Relaxed structures from a DFT study of these cases:
- H2O adsorbed on a full inhibitor layer of butyl(dimethylamino)dimethylsilane (bound by SiMe2(nBu)(NMe2) → SiC8H20N* + ½ H2; 1.9 per nm²) on bare Ru(0001)
- the reaction C8H20NSi* + H2O → SiMe2(nBu)(NMe2) + OH* at a full inhibitor layer of butyl(dimethylamino)dimethylsilane (bound by SiMe2(nBu)(NMe2) → SiC8H20N* + ½ H2; 1.9 per nm²) on bare Ru(0001)

They can include metastable forms and reference structures, such as a clean host or a free molecule. Learned potentials proposed many of the starting structures, and made any amorphous part.

A slab (C24H60N3Ru100Si3), relaxed in r2SCAN+rVV10 with the first 50 atoms held:
190
Lattice="13.485 0 0 -6.7425 11.6784 0 0 0 30" pbc="T T F"
Ru 0 1.557 6
Ru 2.697 1.557 6
Ru 5.394 1.557 6
Ru 8.091 1.557 6
Ru 10.788 1.557 6
Ru -1.349 3.893 6
Ru 1.348 3.893 6
Ru 4.045 3.893 6
Ru 6.742 3.893 6
Ru 9.439 3.893 6
Ru -2.697 6.229 6
Ru 0 6.229 6
Ru 2.697 6.229 6
Ru 5.394 6.229 6
Ru 8.091 6.229 6
Ru -4.046 8.564 6
Ru -1.349 8.564 6
Ru 1.348 8.564 6
Ru 4.045 8.564 6
Ru 6.742 8.564 6
Ru -5.394 10.9 6
Ru -2.697 10.9 6
Ru 0 10.9 6
Ru 2.697 10.9 6
Ru 5.394 10.9 6
Ru 1.348 0.779 8.126
Ru 4.045 0.779 8.126
Ru 6.742 0.779 8.126
Ru 9.439 0.779 8.126
Ru 12.136 0.779 8.126
Ru 0 3.114 8.126
Ru 2.697 3.114 8.126
Ru 5.394 3.114 8.126
Ru 8.091 3.114 8.126
Ru 10.788 3.114 8.126
Ru -1.349 5.45 8.126
Ru 1.348 5.45 8.126
Ru 4.045 5.45 8.126
Ru 6.742 5.45 8.126
Ru 9.439 5.45 8.126
Ru -2.697 7.786 8.126
Ru 0 7.786 8.126
Ru 2.697 7.786 8.126
Ru 5.394 7.786 8.126
Ru 8.091 7.786 8.126
Ru -4.046 10.121 8.126
Ru -1.349 10.121 8.126
Ru 1.348 10.121 8.126
Ru 4.045 10.121 8.126
Ru 6.742 10.121 8.126
Ru 8.102 1.549 10.25
Ru 5.384 1.559 10.246
Ru 4.043 3.898 10.23
Ru 6.737 3.904 10.249
Ru 9.443 3.894 10.243
Ru -2.694 6.216 10.245
Ru -4.061 8.555 10.239
Ru 4.037 8.557 10.248
Ru -5.399 10.904 10.242
Ru 0.004 10.886 10.242
Ru 2.685 10.902 10.241
Ru 0.002 1.549 10.26
Ru 10.797 1.55 10.251
Ru 2.696 1.555 10.255
Ru -1.347 3.889 10.253
Ru 1.347 3.891 10.254
Ru -0.001 6.238 10.259
Ru 2.696 6.227 10.252
Ru 5.399 6.213 10.278
Ru 8.078 6.225 10.26
Ru -1.337 8.562 10.251
Ru 1.342 8.565 10.257
Ru 6.753 8.571 10.254
Ru -2.68 10.902 10.261
Ru 5.402 10.909 10.253
Ru 9.436 0.749 12.284
Ru 1.378 0.779 12.294
Ru 4.003 0.796 12.305
Ru 6.733 0.763 12.305
Ru 0.016 3.132 12.293
Ru 2.696 3.102 12.298
Ru 5.439 3.075 12.33
Ru 8.101 3.075 12.287
Ru 10.793 3.14 12.285
Ru -1.356 5.413 12.294
Ru 1.37 5.424 12.291
Ru 4.015 5.442 12.3
Ru 9.466 5.445 12.291
Ru -2.731 7.782 12.291
Ru 2.694 7.75 12.29
Ru 5.396 7.782 12.294
Ru 8.083 7.779 12.292
Ru -4.047 10.128 12.303
Ru -1.393 10.08 12.348
Ru 1.346 10.137 12.293
Ru 4.027 10.103 12.294
Ru 12.147 0.824 12.404
Ru 6.753 5.462 12.421
Ru 0.042 7.783 12.408
Ru 6.686 10.107 12.355
C 6.705 2.502 14.021
C -2.494 9.233 14.024
H 7.837 2.73 14.146
H -2.895 8.135 14.123
C 5.383 9.68 14.057
H 4.243 9.929 14.151
H 6.642 1.464 14.424
H -3.354 9.806 14.444
H 5.411 8.664 14.487
N 12.174 0.888 14.745
H 3.791 4.356 14.653
N 0.036 7.815 14.75
H 10.554 2.236 14.788
H 8.869 4.532 14.824
N 6.879 5.302 14.772
H 0.448 5.749 14.79
H 8.738 6.296 14.8
H 10.078 0.531 14.869
H 0.632 1.739 14.934
H -0.696 2.906 14.85
H -1.273 6.143 14.87
H 2.107 7.421 14.873
H 1.684 9.142 14.951
H 0.136 11.07 15.048
H -5.102 11.358 15.041
H 5.166 6.508 15.067
C 10.82 1.26 15.213
C 8.293 5.379 15.207
C -0.28 6.447 15.217
H 6.728 7.352 15.179
C -0.391 1.93 15.255
Si 6.106 3.74 15.282
C 1.381 8.144 15.272
Si -1.187 9.032 15.336
Si 5.936 10.918 15.328
H 3.915 2.82 15.429
C 6.194 6.43 15.427
C 4.253 3.865 15.524
C -5.741 10.889 15.793
H -5.425 9.843 15.876
C -0.407 10.635 15.894
H 5.395 0.917 16.015
H -2.499 11.302 16.023
H 1.677 4.408 16.067
H 10.782 1.33 16.308
H 8.371 5.407 16.302
H -0.239 6.379 16.313
H -0.429 1.985 16.355
H 1.403 8.087 16.372
C -1.509 11.587 16.408
H 6.198 6.318 16.522
H -2.579 7.365 16.59
H 0.329 10.459 16.687
H 3.902 10.679 16.747
C 3.687 4.472 16.808
H 3.797 5.563 16.779
C -2.05 8.288 16.838
H 4.91 8.423 16.773
H -5.58 11.374 16.76
H 7.889 3.009 16.887
C 4.979 10.573 16.925
C 6.843 3.318 16.965
C 2.21 4.133 16.985
H 2.104 3.046 17.078
H -2.797 9.004 17.195
H 6.288 2.491 17.412
C 5.247 9.177 17.494
H 6.325 9.015 17.62
H 4.244 4.136 17.692
H 6.79 4.155 17.667
H -1.371 8.077 17.669
H 5.238 11.331 17.678
C -1.577 11.661 17.93
H 4.065 1.85 18.012
H 3.051 0.415 18.097
H 1.669 5.911 18.102
C 1.585 4.823 18.189
H 6.115 0.382 18.306
H 0.525 4.579 18.292
H -1.659 10.651 18.344
C 4.006 0.837 18.42
H 4.478 6.753 18.676
H 3.472 9.061 18.698
C 4.551 8.917 18.827
H 2.087 4.53 19.114
C 4.828 7.521 19.37
H 3.989 0.916 19.508
H 5.9 7.366 19.52
H 4.875 9.671 19.553
H 4.332 7.353 20.327

A slab (C24H62N3ORu100Si3), relaxed in r2SCAN+rVV10 with the first 50 atoms held:
193
Lattice="13.485 0 0 -6.7425 11.6784 0 0 0 30" pbc="T T F"
Ru 0 1.557 6
Ru 2.697 1.557 6
Ru 5.394 1.557 6
Ru 8.091 1.557 6
Ru 10.788 1.557 6
Ru -1.349 3.893 6
Ru 1.348 3.893 6
Ru 4.045 3.893 6
Ru 6.742 3.893 6
Ru 9.439 3.893 6
Ru -2.697 6.229 6
Ru 0 6.229 6
Ru 2.697 6.229 6
Ru 5.394 6.229 6
Ru 8.091 6.229 6
Ru -4.046 8.564 6
Ru -1.349 8.564 6
Ru 1.348 8.564 6
Ru 4.045 8.564 6
Ru 6.742 8.564 6
Ru -5.394 10.9 6
Ru -2.697 10.9 6
Ru 0 10.9 6
Ru 2.697 10.9 6
Ru 5.394 10.9 6
Ru 1.348 0.779 8.126
Ru 4.045 0.779 8.126
Ru 6.742 0.779 8.126
Ru 9.439 0.779 8.126
Ru 12.136 0.779 8.126
Ru 0 3.114 8.126
Ru 2.697 3.114 8.126
Ru 5.394 3.114 8.126
Ru 8.091 3.114 8.126
Ru 10.788 3.114 8.126
Ru -1.349 5.45 8.126
Ru 1.348 5.45 8.126
Ru 4.045 5.45 8.126
Ru 6.742 5.45 8.126
Ru 9.439 5.45 8.126
Ru -2.697 7.786 8.126
Ru 0 7.786 8.126
Ru 2.697 7.786 8.126
Ru 5.394 7.786 8.126
Ru 8.091 7.786 8.126
Ru -4.046 10.121 8.126
Ru -1.349 10.121 8.126
Ru 1.348 10.121 8.126
Ru 4.045 10.121 8.126
Ru 6.742 10.121 8.126
Ru 8.1 1.547 10.249
Ru 5.383 1.561 10.246
Ru 10.793 1.553 10.248
Ru -1.35 3.888 10.247
Ru 4.041 3.895 10.22
Ru 6.735 3.905 10.247
Ru 9.442 3.898 10.241
Ru 2.697 6.229 10.246
Ru -4.056 8.556 10.244
Ru -5.395 10.899 10.236
Ru 0.001 10.889 10.242
Ru -0.003 1.544 10.264
Ru 2.692 1.557 10.259
Ru 1.347 3.888 10.252
Ru -2.7 6.223 10.253
Ru 0 6.235 10.25
Ru 5.4 6.216 10.274
Ru 8.079 6.225 10.259
Ru -1.333 8.563 10.257
Ru 1.341 8.564 10.261
Ru 4.041 8.559 10.255
Ru 6.749 8.573 10.255
Ru -2.68 10.898 10.268
Ru 2.692 10.892 10.257
Ru 5.401 10.909 10.26
Ru 1.348 0.781 12.29
Ru 4.017 0.79 12.335
Ru 6.742 0.775 12.291
Ru 9.432 0.752 12.282
Ru 0.022 3.129 12.288
Ru 2.675 3.119 12.291
Ru 5.442 3.098 12.307
Ru 8.1 3.081 12.288
Ru 10.783 3.149 12.279
Ru -1.358 5.411 12.288
Ru 1.377 5.413 12.277
Ru 4.018 5.44 12.291
Ru 9.457 5.45 12.294
Ru -2.717 7.79 12.307
Ru 2.706 7.763 12.289
Ru 5.399 7.762 12.286
Ru 8.093 7.788 12.293
Ru -4.082 10.115 12.278
Ru 1.346 10.124 12.303
Ru 4.044 10.1 12.318
Ru 12.112 0.842 12.407
Ru 6.751 5.464 12.425
Ru 0.046 7.743 12.409
Ru -1.375 10.06 12.354
Ru 6.697 10.106 12.368
C 6.672 2.514 14.002
C -2.266 9.2 14.146
H 7.788 2.775 14.163
H -2.657 8.11 14.196
C 5.502 9.821 14.164
H 4.365 10.005 14.231
H 6.609 1.482 14.417
H -2.159 11.48 14.536
H 3.753 4.611 14.649
H 5.591 8.831 14.625
H -3.123 9.72 14.617
H 1.399 0.666 14.662
O 4.177 0.677 14.667
H 10.01 1.808 14.698
H -0.174 5.431 14.682
N 11.943 0.971 14.768
N 6.806 5.302 14.777
H 1.899 6.551 14.812
N 0.035 7.531 14.752
H 10.026 0.047 14.903
H 3.259 0.492 14.917
H 0.071 2.353 14.915
H 8.792 4.536 14.895
H -1.705 6.302 14.86
H 8.66 6.297 14.899
H 1.176 10.34 14.934
H -1.541 3.068 14.966
H 5.093 6.537 14.975
H 1.999 8.308 14.975
C 10.528 0.974 15.192
H 3.749 2.961 15.153
Si 6.001 3.741 15.238
C -0.656 6.29 15.169
H 6.66 7.346 15.194
H -0.224 11.303 15.162
C -0.942 2.214 15.299
C 8.2 5.373 15.271
C 1.418 7.429 15.26
H -4.993 10.726 15.316
Si 6.066 11.164 15.316
C 4.147 3.946 15.434
C 6.094 6.434 15.398
Si -0.853 8.983 15.356
C -5.604 11.621 15.453
C 0.304 10.45 15.6
H 1.579 4.484 15.973
H 10.44 1.108 16.28
H -0.599 6.153 16.258
H 1.351 0.39 16.429
H -0.921 2.205 16.4
H 8.23 5.379 16.37
H 1.432 7.313 16.353
H 6.025 6.309 16.489
H 7.751 8.969 16.62
H 1.923 2.975 16.78
C 3.563 4.359 16.786
H 7.718 2.962 16.89
C 6.659 3.229 16.928
C 2.067 4.06 16.858
H -2.392 7.808 16.933
H 7.965 0.157 16.96
H 3.725 5.432 16.954
C -1.624 8.579 17.029
H 2.591 9.717 16.976
C 0.759 10.841 17.012
H 5.394 8.626 17.124
C 5.51 10.786 17.089
H 4.42 10.862 17.133
H 6.109 2.338 17.249
H -2.116 9.478 17.414
H 4.067 3.844 17.612
H 6.525 3.989 17.703
C 7.416 9.136 17.652
C 5.916 9.423 17.668
C 1.754 9.889 17.664
H -0.11 10.956 17.67
H 5.891 11.582 17.744
H -0.907 8.251 17.787
H 1.289 8.911 17.819
H -5.527 10.02 18.006
C 1.409 4.581 18.127
H 0.342 4.349 18.155
H 1.517 5.666 18.207
H 7.25 7.041 18.2
H 8.862 7.716 18.444
C 7.794 7.936 18.509
H 5.562 9.355 18.704
H 2.766 11.385 18.868
H 1.869 4.142 19.016
C 2.274 10.416 18.994
H 2.995 9.732 19.444
H 7.553 8.118 19.559
H 1.455 10.555 19.705

A slab (C24H62N3ORu100Si3), relaxed in r2SCAN+rVV10 with the first 50 atoms held:
193
Lattice="13.485 0 0 -6.7425 11.6784 0 0 0 30" pbc="T T F"
Ru 0 1.557 6
Ru 2.697 1.557 6
Ru 5.394 1.557 6
Ru 8.091 1.557 6
Ru 10.788 1.557 6
Ru -1.349 3.893 6
Ru 1.348 3.893 6
Ru 4.045 3.893 6
Ru 6.742 3.893 6
Ru 9.439 3.893 6
Ru -2.697 6.229 6
Ru 0 6.229 6
Ru 2.697 6.229 6
Ru 5.394 6.229 6
Ru 8.091 6.229 6
Ru -4.046 8.564 6
Ru -1.349 8.564 6
Ru 1.348 8.564 6
Ru 4.045 8.564 6
Ru 6.742 8.564 6
Ru -5.394 10.9 6
Ru -2.697 10.9 6
Ru 0 10.9 6
Ru 2.697 10.9 6
Ru 5.394 10.9 6
Ru 1.348 0.779 8.126
Ru 4.045 0.779 8.126
Ru 6.742 0.779 8.126
Ru 9.439 0.779 8.126
Ru 12.136 0.779 8.126
Ru 0 3.114 8.126
Ru 2.697 3.114 8.126
Ru 5.394 3.114 8.126
Ru 8.091 3.114 8.126
Ru 10.788 3.114 8.126
Ru -1.349 5.45 8.126
Ru 1.348 5.45 8.126
Ru 4.045 5.45 8.126
Ru 6.742 5.45 8.126
Ru 9.439 5.45 8.126
Ru -2.697 7.786 8.126
Ru 0 7.786 8.126
Ru 2.697 7.786 8.126
Ru 5.394 7.786 8.126
Ru 8.091 7.786 8.126
Ru -4.046 10.121 8.126
Ru -1.349 10.121 8.126
Ru 1.348 10.121 8.126
Ru 4.045 10.121 8.126
Ru 6.742 10.121 8.126
Ru -1.35 3.889 10.25
Ru 4.042 3.897 10.223
Ru 9.441 3.891 10.245
Ru -2.694 6.217 10.247
Ru -4.06 8.556 10.24
Ru -5.397 10.902 10.24
Ru 0.002 10.89 10.24
Ru 2.688 10.899 10.244
Ru 0.001 1.544 10.262
Ru 8.102 1.549 10.252
Ru 2.695 1.555 10.26
Ru 5.386 1.567 10.252
Ru 10.797 1.551 10.25
Ru 1.348 3.888 10.251
Ru 6.734 3.905 10.251
Ru 0 6.236 10.257
Ru 2.699 6.227 10.251
Ru 5.399 6.214 10.278
Ru 8.081 6.226 10.256
Ru -1.334 8.561 10.252
Ru 1.342 8.564 10.258
Ru 4.037 8.557 10.251
Ru 6.749 8.572 10.253
Ru -2.682 10.899 10.262
Ru 5.401 10.909 10.255
Ru 1.356 0.784 12.292
Ru 4.028 0.785 12.331
Ru 6.744 0.761 12.285
Ru 9.432 0.751 12.283
Ru 0.021 3.129 12.292
Ru 2.678 3.119 12.293
Ru 5.443 3.1 12.328
Ru 8.096 3.075 12.291
Ru 10.793 3.139 12.284
Ru -1.35 5.41 12.292
Ru 1.376 5.415 12.286
Ru 4.019 5.436 12.304
Ru 9.467 5.446 12.29
Ru -2.725 7.783 12.293
Ru 2.696 7.751 12.291
Ru 5.393 7.775 12.292
Ru 8.086 7.789 12.286
Ru -4.058 10.116 12.292
Ru -1.382 10.063 12.335
Ru 1.345 10.132 12.294
Ru 4.03 10.1 12.3
Ru 12.138 0.827 12.41
Ru 6.773 5.468 12.418
Ru 0.04 7.768 12.411
Ru 6.686 10.105 12.359
C -2.425 9.232 14.049
C 6.645 2.577 14.058
C 5.396 9.703 14.088
H 7.786 2.739 14.165
H -2.793 8.133 14.16
H 4.255 9.936 14.169
H 3.245 1.558 14.497
H 6.522 1.56 14.48
H 5.433 8.689 14.515
H -3.299 9.776 14.477
O 3.953 0.911 14.705
H 3.857 4.701 14.729
H 8.947 6.198 14.711
N 12.075 0.883 14.774
H 10.335 2.071 14.787
H 8.932 4.428 14.787
N 7.012 5.361 14.758
H 0.067 5.623 14.799
N 0.002 7.732 14.758
H -5.208 11.474 14.827
H 3.467 0.106 14.934
H 10.019 0.329 14.855
H -0.991 2.943 14.929
H -1.565 6.295 14.875
H 1.979 7.011 14.88
H 0.438 1.91 14.988
H 1.84 8.772 14.979
H 0.817 10.715 15.009
H 5.401 6.677 15.097
H 7.009 7.435 15.078
H -0.741 11.446 15.13
C 10.684 1.123 15.215
C 8.436 5.33 15.153
C -0.536 6.433 15.223
C -0.598 1.995 15.316
Si 6.136 3.871 15.302
C 1.378 7.834 15.289
Si -1.05 9.109 15.309
Si 5.944 10.954 15.344
C 6.442 6.554 15.399
H 3.878 3.193 15.579
C 4.314 4.2 15.596
C -0.101 10.698 15.613
C -5.71 11.04 15.697
H -5.325 10.023 15.818
H 8.545 5.385 16.245
H 10.615 1.183 16.311
H 1.819 5.006 16.273
H -0.509 6.362 16.319
H -0.642 2.019 16.416
H 1.385 7.761 16.386
H 6.505 6.482 16.495
H -5.487 11.618 16.599
H 4.073 5.965 16.832
H -2.586 7.79 16.779
H 7.862 3.013 16.909
C 3.87 4.889 16.889
H 5.35 8.438 16.874
C -1.881 8.612 16.929
H 4.036 10.571 16.883
H 7.318 0.504 16.999
C 6.842 3.397 16.985
C 5.125 10.578 17.005
C 0.188 11.157 17.045
C 2.382 4.687 17.156
H 2.085 10.168 17.206
H 2.184 3.614 17.266
H -2.456 9.468 17.297
H 6.223 2.607 17.419
C 5.566 9.236 17.594
H -0.745 11.221 17.618
H 6.847 4.23 17.694
H -1.188 8.321 17.722
H 6.653 9.225 17.74
H 5.344 11.384 17.719
H 4.438 4.518 17.75
C 1.192 10.317 17.823
H 0.788 9.316 18.01
H 2.072 6.509 18.293
C 1.897 5.433 18.391
H 0.828 5.283 18.562
H 3.803 8.83 18.746
H 5.2 6.744 18.823
C 4.884 8.887 18.913
H 8.787 0.266 18.969
C 1.577 10.971 19.143
H 2.427 5.098 19.286
C 5.385 7.577 19.505
H 5.04 9.705 19.626
H 6.462 7.619 19.692
H 2.277 10.362 19.715
H 0.693 11.138 19.764
H 4.891 7.346 20.45

A slab (C24H60N3Ru100Si3), relaxed in r2SCAN+rVV10 with the first 50 atoms held:
190
Lattice="13.485 0 0 -6.7425 11.6784 0 0 0 30" pbc="T T F"
Ru 0 1.557 6
Ru 2.697 1.557 6
Ru 5.394 1.557 6
Ru 8.091 1.557 6
Ru 10.788 1.557 6
Ru -1.349 3.893 6
Ru 1.348 3.893 6
Ru 4.045 3.893 6
Ru 6.742 3.893 6
Ru 9.439 3.893 6
Ru -2.697 6.229 6
Ru 0 6.229 6
Ru 2.697 6.229 6
Ru 5.394 6.229 6
Ru 8.091 6.229 6
Ru -4.046 8.564 6
Ru -1.349 8.564 6
Ru 1.348 8.564 6
Ru 4.045 8.564 6
Ru 6.742 8.564 6
Ru -5.394 10.9 6
Ru -2.697 10.9 6
Ru 0 10.9 6
Ru 2.697 10.9 6
Ru 5.394 10.9 6
Ru 1.348 0.779 8.126
Ru 4.045 0.779 8.126
Ru 6.742 0.779 8.126
Ru 9.439 0.779 8.126
Ru 12.136 0.779 8.126
Ru 0 3.114 8.126
Ru 2.697 3.114 8.126
Ru 5.394 3.114 8.126
Ru 8.091 3.114 8.126
Ru 10.788 3.114 8.126
Ru -1.349 5.45 8.126
Ru 1.348 5.45 8.126
Ru 4.045 5.45 8.126
Ru 6.742 5.45 8.126
Ru 9.439 5.45 8.126
Ru -2.697 7.786 8.126
Ru 0 7.786 8.126
Ru 2.697 7.786 8.126
Ru 5.394 7.786 8.126
Ru 8.091 7.786 8.126
Ru -4.046 10.121 8.126
Ru -1.349 10.121 8.126
Ru 1.348 10.121 8.126
Ru 4.045 10.121 8.126
Ru 6.742 10.121 8.126
Ru 5.385 1.56 10.239
Ru 4.043 3.898 10.229
Ru 9.445 3.894 10.24
Ru 2.697 6.229 10.248
Ru -4.053 8.557 10.246
Ru 6.75 8.57 10.248
Ru -5.395 10.898 10.237
Ru 2.688 10.902 10.245
Ru 0 1.549 10.255
Ru 10.797 1.549 10.255
Ru 2.698 1.558 10.257
Ru 8.103 1.55 10.251
Ru -1.349 3.889 10.257
Ru 1.345 3.892 10.258
Ru 6.738 3.906 10.251
Ru -2.7 6.225 10.255
Ru 0.004 6.235 10.254
Ru 5.4 6.215 10.277
Ru 8.074 6.223 10.267
Ru -1.339 8.561 10.254
Ru 1.344 8.562 10.258
Ru 4.037 8.555 10.251
Ru -2.678 10.892 10.258
Ru 0.002 10.885 10.25
Ru 5.403 10.91 10.25
Ru 1.378 0.778 12.285
Ru 3.99 0.777 12.294
Ru 6.74 0.784 12.294
Ru 9.446 0.759 12.281
Ru 0.017 3.126 12.295
Ru 2.694 3.11 12.3
Ru 5.434 3.074 12.322
Ru 8.106 3.074 12.293
Ru 10.787 3.136 12.288
Ru -1.353 5.415 12.295
Ru 1.374 5.418 12.289
Ru 4.014 5.445 12.292
Ru 9.462 5.456 12.296
Ru -2.74 7.767 12.274
Ru 2.702 7.758 12.289
Ru 5.394 7.783 12.297
Ru 8.127 7.788 12.301
Ru -4.069 10.124 12.29
Ru -1.381 10.11 12.346
Ru 1.36 10.125 12.303
Ru 4.036 10.103 12.296
Ru 6.698 10.099 12.349
Ru 12.151 0.822 12.407
Ru 6.742 5.455 12.423
Ru 0.002 7.773 12.399
C 6.674 2.462 14.018
C 5.414 9.67 14.054
H 7.795 2.704 14.169
H 4.286 9.941 14.167
H 6.601 1.424 14.428
C -1.829 10.138 14.443
H 5.436 8.654 14.483
H 3.695 4.293 14.594
H -0.915 5.698 14.565
H 1.275 10.739 14.604
N 12.192 0.861 14.743
N -0.082 7.645 14.694
H -2.81 9.694 14.678
H 10.505 2.124 14.809
N 6.808 5.265 14.767
H 8.666 6.256 14.846
H -2.106 6.999 14.834
H 2.031 7.781 14.847
H -1.874 11.179 14.804
H 10.121 0.395 14.887
H 0.61 1.795 14.929
H -0.77 2.902 14.885
H 8.795 4.493 14.859
H 1.384 6.136 14.876
H -5.021 11.413 14.913
H 5.088 6.47 15.04
C -1.101 6.652 15.093
C 10.827 1.162 15.226
C 8.212 5.337 15.236
C 1.211 7.162 15.222
H 6.65 7.306 15.21
C -0.417 1.934 15.266
H 3.852 2.744 15.339
Si 6.018 3.702 15.254
Si 6.034 10.908 15.301
C 6.107 6.382 15.424
Si -0.52 9.269 15.409
C 4.157 3.797 15.462
C 1.034 10.31 15.597
H -5.276 9.889 15.741
C -5.625 10.925 15.684
H 1.906 9.709 15.874
H 1.534 4.16 16.007
H -1.053 6.444 16.17
H 8.152 0.658 16.297
H 10.796 1.223 16.323
H 8.262 5.355 16.333
H 1.22 7.171 16.323
H -0.445 1.962 16.366
H 6.082 6.249 16.516
H -5.434 11.406 16.649
C 0.855 11.447 16.621
H 6.547 0.088 16.668
C 3.543 4.355 16.748
H 3.58 5.452 16.728
H 4.97 8.41 16.74
H 4.088 10.687 16.819
H 7.754 3.029 16.935
C 2.093 3.907 16.916
C 5.166 10.542 16.942
H 2.073 2.812 16.98
C 6.694 3.287 16.961
H -2.162 8.397 17.074
C -1.189 8.89 17.136
H 6.156 2.424 17.363
H 6.478 8.894 17.491
C 5.404 9.12 17.454
H 4.114 4.049 17.633
H 6.563 4.107 17.674
H -0.533 8.265 17.749
H -1.342 9.83 17.671
H 5.488 11.271 17.699
H 2.409 10.899 17.987
C 1.327 11.057 18.019
C 1.418 4.509 18.14
H 1.401 5.601 18.083
H 0.385 4.168 18.24
H 0.893 10.091 18.295
H 4.497 6.715 18.584
H 8.173 1.382 18.848
C 4.796 8.849 18.828
H 3.727 9.089 18.797
C 7.739 0.409 19.088
H 1.949 4.238 19.056
H 6.658 0.547 19.179
H 6.044 7.141 19.316
C 4.984 7.405 19.277
H 5.242 9.531 19.56
H 8.119 0.104 20.064
H 4.561 7.23 20.268

A slab (C24H60N3Ru100Si3), relaxed in r2SCAN+rVV10 with the first 50 atoms held:
190
Lattice="13.485 0 0 -6.7425 11.6784 0 0 0 30" pbc="T T F"
Ru 0 1.557 6
Ru 2.697 1.557 6
Ru 5.394 1.557 6
Ru 8.091 1.557 6
Ru 10.788 1.557 6
Ru -1.349 3.893 6
Ru 1.348 3.893 6
Ru 4.045 3.893 6
Ru 6.742 3.893 6
Ru 9.439 3.893 6
Ru -2.697 6.229 6
Ru 0 6.229 6
Ru 2.697 6.229 6
Ru 5.394 6.229 6
Ru 8.091 6.229 6
Ru -4.046 8.564 6
Ru -1.349 8.564 6
Ru 1.348 8.564 6
Ru 4.045 8.564 6
Ru 6.742 8.564 6
Ru -5.394 10.9 6
Ru -2.697 10.9 6
Ru 0 10.9 6
Ru 2.697 10.9 6
Ru 5.394 10.9 6
Ru 1.348 0.779 8.126
Ru 4.045 0.779 8.126
Ru 6.742 0.779 8.126
Ru 9.439 0.779 8.126
Ru 12.136 0.779 8.126
Ru 0 3.114 8.126
Ru 2.697 3.114 8.126
Ru 5.394 3.114 8.126
Ru 8.091 3.114 8.126
Ru 10.788 3.114 8.126
Ru -1.349 5.45 8.126
Ru 1.348 5.45 8.126
Ru 4.045 5.45 8.126
Ru 6.742 5.45 8.126
Ru 9.439 5.45 8.126
Ru -2.697 7.786 8.126
Ru 0 7.786 8.126
Ru 2.697 7.786 8.126
Ru 5.394 7.786 8.126
Ru 8.091 7.786 8.126
Ru -4.046 10.121 8.126
Ru -1.349 10.121 8.126
Ru 1.348 10.121 8.126
Ru 4.045 10.121 8.126
Ru 6.742 10.121 8.126
Ru 8.103 1.55 10.249
Ru 5.384 1.56 10.245
Ru 4.043 3.898 10.229
Ru 6.737 3.905 10.249
Ru 9.442 3.894 10.244
Ru -2.696 6.218 10.247
Ru -4.062 8.554 10.24
Ru -5.399 10.904 10.241
Ru 0.005 10.888 10.239
Ru 2.686 10.9 10.245
Ru 0.001 1.548 10.26
Ru 10.796 1.55 10.252
Ru 2.696 1.555 10.253
Ru -1.348 3.889 10.253
Ru 1.346 3.891 10.253
Ru 0 6.238 10.258
Ru 2.696 6.227 10.251
Ru 5.399 6.214 10.279
Ru 8.079 6.226 10.26
Ru -1.337 8.561 10.251
Ru 1.342 8.564 10.26
Ru 4.037 8.557 10.251
Ru 6.752 8.572 10.254
Ru -2.681 10.903 10.257
Ru 5.401 10.909 10.255
Ru 9.435 0.749 12.285
Ru 1.378 0.782 12.292
Ru 4.003 0.795 12.299
Ru 6.733 0.765 12.296
Ru 0.017 3.133 12.292
Ru 2.695 3.101 12.297
Ru 5.438 3.073 12.328
Ru 8.1 3.075 12.29
Ru 10.79 3.14 12.285
Ru -1.354 5.412 12.294
Ru 1.372 5.421 12.29
Ru 4.013 5.443 12.299
Ru 9.465 5.445 12.292
Ru -2.734 7.787 12.294
Ru 2.694 7.754 12.292
Ru 5.395 7.779 12.293
Ru 8.083 7.781 12.292
Ru -4.045 10.129 12.3
Ru -1.391 10.079 12.338
Ru 1.348 10.131 12.295
Ru 4.031 10.103 12.303
Ru 12.143 0.827 12.408
Ru 6.757 5.463 12.421
Ru 0.034 7.774 12.411
Ru 6.688 10.106 12.354
C 6.689 2.515 14.033
C -2.464 9.251 14.039
C 5.409 9.707 14.078
H 7.817 2.745 14.161
H -2.86 8.162 14.154
H 4.278 9.97 14.178
H 6.622 1.486 14.449
H 5.436 8.695 14.511
H -3.306 9.842 14.464
H 3.776 4.458 14.627
N 12.159 0.896 14.755
H 10.454 2.134 14.807
H 8.856 4.5 14.836
N 6.882 5.31 14.767
H 0.037 5.646 14.778
H 8.76 6.265 14.813
N -0.031 7.755 14.755
H 10.091 0.403 14.897
H 0.562 1.861 14.93
H -0.836 2.945 14.884
H -1.596 6.316 14.868
H 1.949 7.044 14.905
H -5.049 11.491 14.915
H 1.798 8.807 14.991
H 0.685 10.808 14.98
H 5.191 6.547 15.056
C 10.788 1.18 15.232
C 8.293 5.356 15.214
C -0.565 6.452 15.211
H 6.767 7.365 15.158
H -0.903 11.456 15.189
C -0.466 1.985 15.27
Si 6.071 3.766 15.271
C 1.339 7.867 15.301
Si -1.103 9.119 15.308
Si 6.015 10.955 15.319
H 3.852 2.899 15.361
C 6.219 6.453 15.414
C 4.218 3.931 15.489
C -0.201 10.732 15.627
C -5.642 11.001 15.693
H -5.283 9.969 15.763
H 1.663 4.617 15.996
H 10.755 1.25 16.329
H 8.36 5.382 16.31
H -0.533 6.371 16.306
H -0.491 2.02 16.37
H 1.333 7.802 16.398
H 6.224 6.348 16.509
H -5.455 11.494 16.653
C 3.656 4.517 16.784
H 3.836 5.599 16.81
H -2.602 7.755 16.779
H 5.024 8.444 16.78
H 7.789 3.016 16.948
H 1.981 3.185 16.947
C 2.156 4.267 16.91
C -1.923 8.599 16.924
H 4.114 10.715 16.931
H 7.222 0.538 17.009
C 6.746 3.34 16.979
C 5.199 10.58 16.987
H 2.071 10.254 17.133
C 0.132 11.177 17.054
H -2.523 9.439 17.287
H 6.156 2.522 17.403
H 6.57 8.95 17.429
C 5.492 9.156 17.469
H 4.164 4.104 17.663
H 6.673 4.181 17.676
H -1.219 8.333 17.717
H -0.779 11.197 17.665
H 5.556 11.304 17.733
C 1.197 10.37 17.784
H 0.834 9.356 17.986
C 1.543 4.935 18.133
H 1.681 6.019 18.096
H 0.471 4.739 18.207
H 4.801 6.71 18.683
H 8.784 0.346 18.898
C 4.992 8.862 18.879
H 3.911 9.037 18.913
H 2.012 4.577 19.053
C 1.604 11.041 19.089
H 6.372 7.239 19.288
C 5.298 7.439 19.328
H 5.44 9.58 19.576
H 2.336 10.454 19.644
H 0.735 11.188 19.735
H 4.963 7.257 20.351
